Computed values

trigonal Ni2Al3 [P-3m1, #164], Ru_Ni | RPBE on r²SCAN geometries (remark: not checked against measurements) | solution energy of Ru relative to bulk Ru and bulk Ni 0.45 eV
orthorhombic TiSi2 [Cmcm, #63], Ge_Ti | PBEsol on r²SCAN geometries (remark: not checked against measurements) | solution energy of Ge relative to bulk Ge and bulk Ti 4.85 eV
NbN [P-6m2], Au on N's site, rich limits set by the pure elements or spontaneous vacancies, ignoring other compounds | optB86b-vdW on r²SCAN geometries (remark: not checked against measurements) | dissolution energy of Au from bulk Au (Nb-rich) 8.22 eV | dissolution energy of Au from bulk Au (N-rich) 10.89 eV
tetragonal NbAl3 [I4/mmm, #139], In_Al, energetically preferred site among the inequivalent ones | r2SCAN (remark: not checked against measurements) | solution energy of In relative to bulk In and bulk Al 0.95 eV
yttrium interstitial in amorphous Ta40W35Si25, largest interstitial voids as initial sites, relaxed, arithmetic mean over sites | r2SCAN (remark: not checked against measurements; a learned potential made the glass) | solution energy referenced to bulk Y 2.33 eV
cubic WN [Pm-3m, #221], Os_W, Δμi ≤ 0 and vacancy E_f ≥ 0 as the only bounds on the rich limits, no limits from other compounds | r2SCAN (remark: not checked against measurements) | dissolution energy of Os from bulk Os (W-rich) 1.70 eV | dissolution energy of Os from bulk Os (N-rich) 0.74 eV
orthorhombic Ni2Si [Pnma, #62], Hf_Si, Δμi ≤ 0 and vacancy E_f ≥ 0 as the only bounds on the rich limits, no limits from other compounds | RPBE on r²SCAN geometries (remark: not checked against measurements) | dissolution energy of Hf from bulk Hf (Ni-rich) -0.60 eV | dissolution energy of Hf from bulk Hf (Si-rich) 0.94 eV
WSi2 [I4/mmm], interstitial Ir | r2SCAN (remark: not checked against measurements; may not be converged with the cell's size) | solution energy of Ir relative to bulk Ir 4.49 eV
hexagonal MoP [P-6m2, #187], Os_Mo | optB86b-vdW on r²SCAN geometries (remark: not checked against measurements) | solution energy of Os relative to bulk Os and bulk Mo 1.55 eV
tetragonal IrO2 [P4_2/mnm, #136], Sb_O, Δμi ≤ 0 and vacancy E_f ≥ 0 as the only bounds on the rich limits, no limits from other compounds | optB86b-vdW on r²SCAN geometries (remark: not checked against measurements) | dissolution energy of Sb from bulk Sb (Ir-rich) 5.93 eV | dissolution energy of Sb from bulk Sb (O-rich) 7.35 eV
Pt [Fm-3m], interstitial Ar, most stable site, Ar takes a site of Pt and pushes that atom out, Ar next to 13 Pt, host Pt displaced off the lattice sites, Ar taken from Ar gas | r2SCAN (remark: not checked against measurements; run without spin, though r2SCAN would give the crystal moments; the small cell strains the interstitial, raising its energy) | energy of solution ΔE_sol (ZPE not included) 10.51 eV | zero-point-corrected energy of solution ΔE_sol 10.55 eV
Ti-atom interstitial in amorphous SiCN:H film material with hydrogen concentration of 39 at.%, charge state 0, averaged over the lowest-energy site in each cell | PBEsol on r²SCAN geometries (remark: not checked against measurements; the glass is a bond-switching model; this method may prefer other sites) | solution energy referenced to bulk Ti 0.65 eV | E_sol vs. isolated Ti atom -5.17 eV